| Crystal | Symmetry | System | Theory | Remark | Result |
|---|---|---|---|---|---|
| zirconium(IV) chloride (ZrCl$_{4}$) | P2/c | - | PBE+D3(BJ) | doubtful | mean distance to the nearest neighbour 2.395 Å |
| SnGe7Si4 | P3m1 | neutral Si vacancy (site 3 of 4), 48-atom cell | GFN1-xTB (tight binding) | - | calculated gap between filled and empty levels 0.000 eV |